Simulation summary

compound, space group, theory, remark, heat of formation [eV/atom]
YNiGa, P6₃/mmc, r²SCAN, -, -0.6
Sn₂Pb₃Si₃, R3m, r²SCAN, -, 0.3
MgPd₂Ag, Fm3̄m, HSE, doubtful: it includes the strain energy of another functional's geometry, -0.6
ZnSc4P4S, R3m, HSE, -, -1.1
TiV3C2N2, I4/mmm, GGA-PBEsol, -, -1.0
BeCdGeS₂O₂, C2, HSE, -, -1.3
TaFe₂Rh, I4/mmm, BEEF-vdW, -, -0.2
MgCd₂ZnO₄, R3m, DFT-LDA, -, -1.6
SrAl2Se4, Cccm, DFT-LDA, doubtful: it includes the strain energy of another functional's geometry, -1.3
TiHf₂, Cmmm, PET-OMat-S (machine-learned potential), -, 0.1
AlPS₂Se₂, P1, HSE, -, -0.6
Tl₂ZnSiTe₄, I4̄2m, BEEF-vdW, -, -0.3
LiZrPtIn, F-43m, PET-OMat-S (machine-learned potential), -, -0.8
NbRu₅Al₄, P4/mmm, HSE, -, -0.8
YRuAl, P6̄m2, DFT-LDA, -, -0.4
W₂CuPt, P4/mmm, PET-MAD-S 1.6 (machine-learned potential), -, 0.1
Na₂TlBiI₃Br₃, P1, GGA-PBEsol, -, -1.1
Pb₆S₅, C2/m, PET-OMat-S (machine-learned potential), -, -0.4
Ti₃Mo₃Ge₂Si, P6̄2m, r²SCAN-L, -, -0.5
In₆P₃As₂Sb, P4̄m2, TM, -, -0.1
Cs₂RbNi₃H₉, R3̄m, HSE, -, -0.1
ZrPdIn, P6₃/mmc, RPA@r²SCAN, -, -0.7
W₃Cr₅, P4/mmm, GGA-PBEsol, -, 0.1
stannite Cu2CdSnSe4, I-42m, PET-OMat-S+D3(BJ) (machine-learned potential), -, -0.3
MoPt₂Cu, P4/mmm, TPSS, doubtful: it includes the strain energy of another functional's geometry, -0.3
MnFe₂In, Fm3̄m, MS-B86bl, not the ground state, 0.3
BaCa₃CdTe₅, Cm, PET-OMAD-S+D3(BJ) (machine-learned potential), -, -1.4
HfPSe, Immm, optPBE-vdW, -, -1.1
Ti2MoGe2, C2/m, PET-MAD-S 1.6 (machine-learned potential), -, -0.2
Sc₄Sb₃Se, Pm3̄m, r²SCAN+SOC, -, -1.3
SrAg₂Au, R3m, vdW-DF-cx, -, -0.3
KNaIn₂Br₄, P2/m, r²SCAN+SOC, -, -1.4